Task: estimate the MACE-MPA-0 (machine-learned potential) result for Nb6Mo5Ru in Immm (remark: without LO-TO splitting).
Answer: highest optical phonon frequency at Γ 245 cm⁻¹

Q: What does PBEsol give for Hf5PtZn4 in P4/mmm (remark: without LO-TO splitting)?
A: The highest optical phonon frequency at Γ is 173 cm⁻¹.

Task: estimate the PET-MAD-S 1.6 (machine-learned potential) result for orthorhombic HgCs<sub>2</sub>Br in Cmcm (remark: without LO-TO splitting).
Answer: highest optical phonon frequency at Γ 86 cm⁻¹

Q: What does PET-OMAD-S+D3(BJ) (machine-learned potential) give for orthorhombic ordered In<sub>0.8</sub>Ga<sub>0.2</sub>N in Imm2 (remark: without LO-TO splitting)?
A: The highest optical phonon frequency at Γ is 627 cm⁻¹.

Q: What does MACE-MPA-0+D3(BJ) (machine-learned potential) give for monoclinic Ba<sub>2</sub>SiO<sub>2</sub>S<sub>2</sub> in P2<sub>1</sub>/m (remark: without LO-TO splitting)?
A: The highest optical phonon frequency at Γ is 880 cm⁻¹.

Q: What does PBEsol give for RbAgHgTe2 in C2/m (remark: without LO-TO splitting)?
A: The highest optical phonon frequency at Γ is 151 cm⁻¹.

Q: What does PET-MAD-S 1.6 (machine-learned potential) give for cubic AgIrZrSc in F-43m (remark: without LO-TO splitting)?
A: The highest optical phonon frequency at Γ is 224 cm⁻¹.

Task: estimate the PBEsol result for monoclinic Mo<sub>8</sub>W<sub>2</sub>Nb in C2/m (remark: without LO-TO splitting).
Answer: highest optical phonon frequency at Γ 259 cm⁻¹

Q: What does PET-OMAD-S (machine-learned potential) give for monoclinic Al<sub>2</sub>Zn<sub>4</sub>Sc<sub>3</sub> in C2/m (remark: without LO-TO splitting)?
A: The highest optical phonon frequency at Γ is 324 cm⁻¹.

Q: What does PET-OMat-S (machine-learned potential) give for monoclinic ordered TlCl<sub>0.6</sub>Br<sub>0.4</sub> in C2/m (remark: without LO-TO splitting)?
A: The highest optical phonon frequency at Γ is 138 cm⁻¹.

Q: What does GAM give for orthorhombic IrGeP in Pmn2<sub>1</sub> (remark: without LO-TO splitting)?
A: The highest optical phonon frequency at Γ is 446 cm⁻¹.

Q: What does PET-OMAD-S+D3(BJ) (machine-learned potential) give for In2Ga3As2Sb3 in Imm2 (remark: without LO-TO splitting)?
A: The highest optical phonon frequency at Γ is 237 cm⁻¹.

Task: estimate the MACE-MPA-0 (machine-learned potential) result for hexagonal Fe<sub>3</sub>As in P6<sub>3</sub>/mmc (remark: without LO-TO splitting).
Answer: highest optical phonon frequency at Γ 196 cm⁻¹

Q: What does PBEsol give for rhombohedral TlVF<sub>2</sub> in R-3m (remark: without LO-TO splitting)?
A: The highest optical phonon frequency at Γ is 383 cm⁻¹.

Q: What does PBEsol give for monoclinic Ag<sub>8</sub>Au<sub>3</sub> in C2/m (remark: without LO-TO splitting)?
A: The highest optical phonon frequency at Γ is 166 cm⁻¹.

Q: What does r2SCAN give for Rh3Ni in I4/mmm (remark: doubtful; without LO-TO splitting)?
A: The highest optical phonon frequency at Γ is 244 cm⁻¹.

Task: estimate the PBEsol result for tetragonal Mo<sub>8</sub>Nb in I4/mmm (remark: without LO-TO splitting).
Answer: highest optical phonon frequency at Γ 269 cm⁻¹

Task: estimate the PBEsol result for orthorhombic Zn<sub>3</sub>ScMg in Cmcm (remark: without LO-TO splitting).
Answer: highest optical phonon frequency at Γ 251 cm⁻¹

Task: estimate the SevenNet-0 (machine-learned potential) result for orthorhombic CuAgCs<sub>2</sub>O<sub>4</sub> in Amm2 (remark: without LO-TO splitting).
Answer: highest optical phonon frequency at Γ 612 cm⁻¹

Q: What does r2SCAN give for Hf2Mn3Ge in P63/mmc (remark: doubtful; without LO-TO splitting)?
A: The highest optical phonon frequency at Γ is 345 cm⁻¹.

Q: What does PBEsol give for orthorhombic W<sub>2</sub>TaB<sub>4</sub> in Immm (remark: without LO-TO splitting)?
A: The highest optical phonon frequency at Γ is 754 cm⁻¹.

Task: estimate the MACE-MPA-0 (machine-learned potential) result for tetragonal InCuAg<sub>4</sub> in P4/mmm (remark: without LO-TO splitting).
Answer: highest optical phonon frequency at Γ 162 cm⁻¹

Q: What does r2SCAN give for orthorhombic Rh<sub>3</sub>Mn<sub>2</sub>Ge in Cmmm (remark: without LO-TO splitting)?
A: The highest optical phonon frequency at Γ is 273 cm⁻¹.

Task: estimate the PBEsol result for tetragonal VNbO<sub>5</sub> in P4/nmm (remark: without LO-TO splitting).
Answer: highest optical phonon frequency at Γ 979 cm⁻¹

Q: What does PBEsol give for hexagonal ZrHf<sub>3</sub>Mg<sub>3</sub> in P6<sub>3</sub>/m (remark: without LO-TO splitting)?
A: The highest optical phonon frequency at Γ is 280 cm⁻¹.

Q: What does r2SCAN give for orthorhombic CrGe<sub>2</sub> in Pnma (remark: without LO-TO splitting)?
A: The highest optical phonon frequency at Γ is 343 cm⁻¹.

Task: estimate the PET-MAD-S 1.6 (machine-learned potential) result for B4P2AsSb in Cm (remark: without LO-TO splitting).
Answer: highest optical phonon frequency at Γ 776 cm⁻¹

Q: What does PET-MAD-S 1.6 (machine-learned potential) give for orthorhombic Mo<sub>5</sub>WNb<sub>6</sub> in Immm (remark: without LO-TO splitting)?
A: The highest optical phonon frequency at Γ is 216 cm⁻¹.

Q: What does r2SCAN give for tetragonal Cu<sub>3</sub>FeZr<sub>4</sub> in P4/mmm (remark: doubtful; without LO-TO splitting)?
A: The highest optical phonon frequency at Γ is 207 cm⁻¹.

Task: estimate the EAM (force field) result for hexagonal Ni<sub>2</sub>PdCo in P-6m2 (remark: without LO-TO splitting).
Answer: highest optical phonon frequency at Γ 293 cm⁻¹

Task: estimate the PBEsol result for orthorhombic ordered Ba<sub>0.5</sub>Ca<sub>1.5</sub>Ge in Pmc2<sub>1</sub> (remark: without LO-TO splitting).
Answer: highest optical phonon frequency at Γ 207 cm⁻¹

Q: What does PBEsol give for tetragonal Ag<sub>4</sub>RuY<sub>5</sub> in P4/mmm (remark: without LO-TO splitting)?
A: The highest optical phonon frequency at Γ is 200 cm⁻¹.